At the rev-vdW-DF2 level, germanium atom replacing gallium in a free-standing GaSe monolayer (remark: a lower bound, as the guest's own compounds aren't counted; not checked against measurements) shows an E_form of the neutral defect, Ga-rich, Ge reference: diamond-structure bulk of 1.62 eV and an E_form of the neutral defect, Se-rich, Ge reference: diamond-structure bulk of 0.56 eV. At the rev-vdW-DF2 level, HCl adsorbed on Cl-precovered Rh(111) with 6.0 Cl atoms per nm² (surface cell area 1.01 nm²) shows a nearest-neighbour Cl_ads–Rh_surf distance of 2.51 Å and a Cl–H bond distance in the adsorbate of 1.33 Å. According to PBEsol ΔSCF on r2SCAN+rVV10 geometries, a surface F atom (bonded to Hf of the adsorbate; 0.1 Å above the adsorbate-free surface's top heavy atom) beside reacted HfCl4 (split into Cl3FHf (with F from the slab, on F) and Cl (on Si)) on Si(111):F with a single F on every topmost Si atom (at a coverage of 0.87/nm²) (remark: its lab check passed, but had no case like this; an idealized termination; other products may be lower) has a F 1s binding energy (referenced to the vacuum level of the adsorbate-free surface, calibrated to one measured line) of 691.10 eV. At the r2SCAN ΔSCF on r2SCAN+rVV10 geometries level, a surface O atom (bonded to H and Ga, and to Mo of the adsorbate; 0.4 Å below the adsorbate-free surface's top heavy atom; one of 2 alike) beside the adsorbed product of the step O-H* + MoO2Cl2 → O-MoO2Cl* + HCl on hydroxyl-terminated beta-Ga2O3 (010) surface carrying 5.8 OH/nm² at terminal sites and 5.8 OH/nm² at bridging sites (at a coverage of 0.73/nm²) (remark: its lab check passed, but had no case like this; the product may have lower forms) shows an O 1s binding energy (referenced to the vacuum level of the adsorbate-free surface, calibrated to one measured line) of 537.09 eV, an O 1s chemical shift referenced to the substrate's own O 1s line of 1.35 eV, an initial-state contribution to the substrate-referenced oxygen 1s binding-energy shift of 0.56 eV and an O 1s final-state shift vs. the substrate line of 0.79 eV.